Task: estimate the binary-encounter-Bethe (BEB) theory on G0W0 levels//ωB97X-D3(BJ) result for gaseous Al(O2CH) (name: (formato)aluminium) (remark: not checked against measurements).
Answer: Maxwellian electron-impact ionization rate coefficient at Te = 2 eV 4.3e-16 m³/s, Maxwellian electron-impact ionization rate coefficient at Te = 3 eV 2.6e-15 m³/s, Maxwellian electron-impact ionization rate coefficient at Te = 5 eV 1.4e-14 m³/s and Maxwellian electron-impact ionization rate coefficient at Te = 10 eV 6.2e-14 m³/s

Task: estimate the binary-encounter-Bethe (BEB) theory on G0W0 levels//ωB97X-D3(BJ) result for gaseous BH2(NMe2) (name: (dimethylamino)borane) (remark: not checked against measurements).
Answer: Maxwellian electron-impact ionization rate coefficient at Te = 2 eV 1.9e-16 m³/s, Maxwellian electron-impact ionization rate coefficient at Te = 3 eV 1.8e-15 m³/s, Maxwellian electron-impact ionization rate coefficient at Te = 5 eV 1.3e-14 m³/s and Maxwellian electron-impact ionization rate coefficient at Te = 10 eV 7.1e-14 m³/s

Q: What does binary-encounter-Bethe (BEB) theory on G0W0 levels//ωB97X-D3(BJ) give for gaseous GeF3Br (name: bromotrifluorogermane) (remark: not checked against measurements)?
A: The Maxwellian electron-impact ionization rate coefficient at Te = 2 eV is 7.1e-17 m³/s, the Maxwellian electron-impact ionization rate coefficient at Te = 3 eV is 8.7e-16 m³/s, the Maxwellian electron-impact ionization rate coefficient at Te = 5 eV is 7.7e-15 m³/s and the Maxwellian electron-impact ionization rate coefficient at Te = 10 eV is 5e-14 m³/s.

Q: What does binary-encounter-Bethe (BEB) theory on G0W0 levels//ωB97X-D3(BJ) give for gaseous SiHClI2 (name: chlorodiiodosilane) (remark: not checked against measurements)?
A: The Maxwellian electron-impact ionization rate coefficient at Te = 2 eV is 6.8e-16 m³/s, the Maxwellian electron-impact ionization rate coefficient at Te = 3 eV is 5.3e-15 m³/s, the Maxwellian electron-impact ionization rate coefficient at Te = 5 eV is 3.2e-14 m³/s and the Maxwellian electron-impact ionization rate coefficient at Te = 10 eV is 1.5e-13 m³/s.

Task: estimate the binary-encounter-Bethe (BEB) theory on G0W0 levels//ωB97X-D3(BJ) result for gaseous HfF2(NMe2) (name: (dimethylamido)difluorohafnium) (remark: not checked against measurements).
Answer: Maxwellian electron-impact ionization rate coefficient at Te = 2 eV 7.7e-16 m³/s, Maxwellian electron-impact ionization rate coefficient at Te = 3 eV 4.3e-15 m³/s, Maxwellian electron-impact ionization rate coefficient at Te = 5 eV 2.2e-14 m³/s and Maxwellian electron-impact ionization rate coefficient at Te = 10 eV 1e-13 m³/s

Q: What does binary-encounter-Bethe (BEB) theory on G0W0 levels//ωB97X-D3(BJ) give for gaseous MoCp2(NH2)2 (name: diamidobis(cyclopentadienyl)molybdenum) (remark: not checked against measurements)?
A: The Maxwellian electron-impact ionization rate coefficient at Te = 2 eV is 3.1e-15 m³/s, the Maxwellian electron-impact ionization rate coefficient at Te = 3 eV is 1.6e-14 m³/s, the Maxwellian electron-impact ionization rate coefficient at Te = 5 eV is 7.4e-14 m³/s and the Maxwellian electron-impact ionization rate coefficient at Te = 10 eV is 3.1e-13 m³/s.

Q: What does binary-encounter-Bethe (BEB) theory on G0W0 levels//ωB97X-D3(BJ) give for gaseous InHMeCl (name: chlorohydrido(methyl)indium) (remark: not checked against measurements)?
A: The Maxwellian electron-impact ionization rate coefficient at Te = 2 eV is 2.9e-16 m³/s, the Maxwellian electron-impact ionization rate coefficient at Te = 3 eV is 2.5e-15 m³/s, the Maxwellian electron-impact ionization rate coefficient at Te = 5 eV is 1.7e-14 m³/s and the Maxwellian electron-impact ionization rate coefficient at Te = 10 eV is 8.4e-14 m³/s.

Task: estimate the binary-encounter-Bethe (BEB) theory on G0W0 levels//ωB97X-D3(BJ) result for gaseous AlEt2Cl (name: chlorodiethylaluminium) (remark: not checked against measurements).
Answer: Maxwellian electron-impact ionization rate coefficient at Te = 2 eV 4e-16 m³/s, Maxwellian electron-impact ionization rate coefficient at Te = 3 eV 3.6e-15 m³/s, Maxwellian electron-impact ionization rate coefficient at Te = 5 eV 2.5e-14 m³/s and Maxwellian electron-impact ionization rate coefficient at Te = 10 eV 1.3e-13 m³/s

Q: What does binary-encounter-Bethe (BEB) theory on G0W0 levels//ωB97X-D3(BJ) give for gaseous SiMe3(Me-amd) (name: (N,N'-dimethylacetamidinato)trimethylsilane) (remark: not checked against measurements)?
A: The Maxwellian electron-impact ionization rate coefficient at Te = 2 eV is 8.6e-16 m³/s, the Maxwellian electron-impact ionization rate coefficient at Te = 3 eV is 6.4e-15 m³/s, the Maxwellian electron-impact ionization rate coefficient at Te = 5 eV is 4e-14 m³/s and the Maxwellian electron-impact ionization rate coefficient at Te = 10 eV is 2.1e-13 m³/s.

Q: What does binary-encounter-Bethe (BEB) theory on G0W0 levels//ωB97X-D3(BJ) give for gaseous RhCp(OH2) (name: aqua(cyclopentadienyl)rhodium) (remark: not checked against measurements)?
A: The Maxwellian electron-impact ionization rate coefficient at Te = 2 eV is 2.8e-15 m³/s, the Maxwellian electron-impact ionization rate coefficient at Te = 3 eV is 1.3e-14 m³/s, the Maxwellian electron-impact ionization rate coefficient at Te = 5 eV is 5.5e-14 m³/s and the Maxwellian electron-impact ionization rate coefficient at Te = 10 eV is 2.1e-13 m³/s.

Task: estimate the binary-encounter-Bethe (BEB) theory on G0W0 levels//ωB97X-D3(BJ) result for gaseous Ga(allyl) (name: (allyl)gallium) (remark: not checked against measurements).
Answer: Maxwellian electron-impact ionization rate coefficient at Te = 2 eV 8e-16 m³/s, Maxwellian electron-impact ionization rate coefficient at Te = 3 eV 4.6e-15 m³/s, Maxwellian electron-impact ionization rate coefficient at Te = 5 eV 2.3e-14 m³/s and Maxwellian electron-impact ionization rate coefficient at Te = 10 eV 9.8e-14 m³/s

Q: What does binary-encounter-Bethe (BEB) theory on G0W0 levels//ωB97X-D3(BJ) give for gaseous ZrPhCl3 (name: trichloro(phenyl)zirconium) (remark: not checked against measurements)?
A: The Maxwellian electron-impact ionization rate coefficient at Te = 2 eV is 7.1e-16 m³/s, the Maxwellian electron-impact ionization rate coefficient at Te = 3 eV is 6e-15 m³/s, the Maxwellian electron-impact ionization rate coefficient at Te = 5 eV is 4e-14 m³/s and the Maxwellian electron-impact ionization rate coefficient at Te = 10 eV is 2e-13 m³/s.

Task: estimate the binary-encounter-Bethe (BEB) theory on G0W0 levels//ωB97X-D3(BJ) result for gaseous GeH(NH2)3 (name: triaminogermane) (remark: not checked against measurements).
Answer: Maxwellian electron-impact ionization rate coefficient at Te = 2 eV 3.6e-16 m³/s, Maxwellian electron-impact ionization rate coefficient at Te = 3 eV 2.8e-15 m³/s, Maxwellian electron-impact ionization rate coefficient at Te = 5 eV 1.7e-14 m³/s and Maxwellian electron-impact ionization rate coefficient at Te = 10 eV 8.7e-14 m³/s

Task: estimate the binary-encounter-Bethe (BEB) theory on G0W0 levels//ωB97X-D3(BJ) result for gaseous TiF2 (name: titanium difluoride) (remark: not checked against measurements).
Answer: Maxwellian electron-impact ionization rate coefficient at Te = 2 eV 2.2e-16 m³/s, Maxwellian electron-impact ionization rate coefficient at Te = 3 eV 1.4e-15 m³/s, Maxwellian electron-impact ionization rate coefficient at Te = 5 eV 7.7e-15 m³/s and Maxwellian electron-impact ionization rate coefficient at Te = 10 eV 3.9e-14 m³/s

Q: What does binary-encounter-Bethe (BEB) theory on G0W0 levels//ωB97X-D3(BJ) give for gaseous WO2F2 (name: difluorodioxotungsten) (remark: not checked against measurements)?
A: The Maxwellian electron-impact ionization rate coefficient at Te = 2 eV is 4.9e-17 m³/s, the Maxwellian electron-impact ionization rate coefficient at Te = 3 eV is 6.6e-16 m³/s, the Maxwellian electron-impact ionization rate coefficient at Te = 5 eV is 6.3e-15 m³/s and the Maxwellian electron-impact ionization rate coefficient at Te = 10 eV is 4.4e-14 m³/s.

Task: estimate the binary-encounter-Bethe (BEB) theory on G0W0 levels//ωB97X-D3(BJ) result for gaseous Ti(iPr)Cl3 (name: trichloro(isopropyl)titanium) (remark: not checked against measurements).
Answer: Maxwellian electron-impact ionization rate coefficient at Te = 2 eV 3.9e-16 m³/s, Maxwellian electron-impact ionization rate coefficient at Te = 3 eV 3.8e-15 m³/s, Maxwellian electron-impact ionization rate coefficient at Te = 5 eV 2.8e-14 m³/s and Maxwellian electron-impact ionization rate coefficient at Te = 10 eV 1.5e-13 m³/s

Task: estimate the binary-encounter-Bethe (BEB) theory on G0W0 levels//ωB97X-D3(BJ) result for gaseous Au(CO) (name: carbonylgold) (remark: not checked against measurements).
Answer: Maxwellian electron-impact ionization rate coefficient at Te = 2 eV 4.8e-16 m³/s, Maxwellian electron-impact ionization rate coefficient at Te = 3 eV 3e-15 m³/s, Maxwellian electron-impact ionization rate coefficient at Te = 5 eV 1.6e-14 m³/s and Maxwellian electron-impact ionization rate coefficient at Te = 10 eV 7.3e-14 m³/s

Q: What does binary-encounter-Bethe (BEB) theory on G0W0 levels//ωB97X-D3(BJ) give for gaseous HfCl2(OH) (name: dichloro(hydroxo)hafnium) (remark: not checked against measurements)?
A: The Maxwellian electron-impact ionization rate coefficient at Te = 2 eV is 5.5e-16 m³/s, the Maxwellian electron-impact ionization rate coefficient at Te = 3 eV is 3.7e-15 m³/s, the Maxwellian electron-impact ionization rate coefficient at Te = 5 eV is 2.1e-14 m³/s and the Maxwellian electron-impact ionization rate coefficient at Te = 10 eV is 1e-13 m³/s.

Q: What does binary-encounter-Bethe (BEB) theory on G0W0 levels//ωB97X-D3(BJ) give for gaseous SiFClBr2 (name: dibromochlorofluorosilane) (remark: not checked against measurements)?
A: The Maxwellian electron-impact ionization rate coefficient at Te = 2 eV is 2.5e-16 m³/s, the Maxwellian electron-impact ionization rate coefficient at Te = 3 eV is 2.5e-15 m³/s, the Maxwellian electron-impact ionization rate coefficient at Te = 5 eV is 1.8e-14 m³/s and the Maxwellian electron-impact ionization rate coefficient at Te = 10 eV is 1e-13 m³/s.

Q: What does binary-encounter-Bethe (BEB) theory on G0W0 levels//ωB97X-D3(BJ) give for gaseous Mg(SH) (name: (sulfanyl)magnesium) (remark: not checked against measurements)?
A: The Maxwellian electron-impact ionization rate coefficient at Te = 2 eV is 1e-15 m³/s, the Maxwellian electron-impact ionization rate coefficient at Te = 3 eV is 5.4e-15 m³/s, the Maxwellian electron-impact ionization rate coefficient at Te = 5 eV is 2.4e-14 m³/s and the Maxwellian electron-impact ionization rate coefficient at Te = 10 eV is 8.9e-14 m³/s.

Task: estimate the binary-encounter-Bethe (BEB) theory on G0W0 levels//ωB97X-D3(BJ) result for gaseous HNC (name: hydrogen isocyanide) (remark: not checked against measurements).
Answer: Maxwellian electron-impact ionization rate coefficient at Te = 2 eV 3.7e-17 m³/s, Maxwellian electron-impact ionization rate coefficient at Te = 3 eV 4.3e-16 m³/s, Maxwellian electron-impact ionization rate coefficient at Te = 5 eV 3.6e-15 m³/s and Maxwellian electron-impact ionization rate coefficient at Te = 10 eV 2.2e-14 m³/s

Task: estimate the binary-encounter-Bethe (BEB) theory on G0W0 levels//ωB97X-D3(BJ) result for gaseous Te(NH2)(NEtMe) (name: amido(ethylmethylamido)tellurium) (remark: not checked against measurements).
Answer: Maxwellian electron-impact ionization rate coefficient at Te = 2 eV 1.1e-15 m³/s, Maxwellian electron-impact ionization rate coefficient at Te = 3 eV 6.8e-15 m³/s, Maxwellian electron-impact ionization rate coefficient at Te = 5 eV 3.5e-14 m³/s and Maxwellian electron-impact ionization rate coefficient at Te = 10 eV 1.6e-13 m³/s

Q: What does binary-encounter-Bethe (BEB) theory on G0W0 levels//ωB97X-D3(BJ) give for gaseous MgCl(OSiMe3) (name: chloro(trimethylsiloxo)magnesium) (remark: not checked against measurements)?
A: The Maxwellian electron-impact ionization rate coefficient at Te = 2 eV is 4.3e-16 m³/s, the Maxwellian electron-impact ionization rate coefficient at Te = 3 eV is 4e-15 m³/s, the Maxwellian electron-impact ionization rate coefficient at Te = 5 eV is 2.8e-14 m³/s and the Maxwellian electron-impact ionization rate coefficient at Te = 10 eV is 1.5e-13 m³/s.

Task: estimate the binary-encounter-Bethe (BEB) theory on G0W0 levels//ωB97X-D3(BJ) result for gaseous TeCl(OEt) (name: chloro(ethoxo)tellurium) (remark: not checked against measurements).
Answer: Maxwellian electron-impact ionization rate coefficient at Te = 2 eV 6.6e-16 m³/s, Maxwellian electron-impact ionization rate coefficient at Te = 3 eV 4.4e-15 m³/s, Maxwellian electron-impact ionization rate coefficient at Te = 5 eV 2.5e-14 m³/s and Maxwellian electron-impact ionization rate coefficient at Te = 10 eV 1.2e-13 m³/s